Calculations on a shorted capacitor of wurtzite Al0.67Sc0.33N (0001) between Pt(111) electrodes (8 cation planes thick, ordered alloy with zigzag chains of the rarer cation, fcc Pt strained to fit the film, single domain, with 1/3 O added for each outermost cation at its top interface) with PBEsol on r2SCAN+rVV10 geometries (remark: not checked against measurements; an interface reacted) yield a difference in electron barrier height averaged over both contacts (upward minus downward polarisation) of -0.54 eV and an up-polarity energy with respect to down polarity of 0.04 J m-2.